[r2SCAN on r2SCAN+rVV10 geometries] clean (111) surface of rhodium, surface Rh atom (bonded to 9 Rh, and to Cl of the adsorbate; level with the adsorbate-free surface's top heavy atom; one of 3 alike) beside intact adsorbed SiCl4, adsorption density 1.01 nm⁻² (remark: at best metastable, as a reacted form is lower): Rh Bader charge (ground state) = -0.01 e, atoms-in-molecules (AIM) charge on Rh with the core vacancy present and its charge counted = -0.12 e